Computed values

Formula	Symmetry	Method	Electrons per atom (filled shells, Ni 3d)	Band centre from the Fermi level (filled shells, Ni 3d) [eV]	Electrons per atom (filled shells, Au 5d)	Band centre from the Fermi level (filled shells, Au 5d) [eV]
AuNi$_8$	#139	DFT (r2SCAN)	8.8	-2.26	9.6	-5.56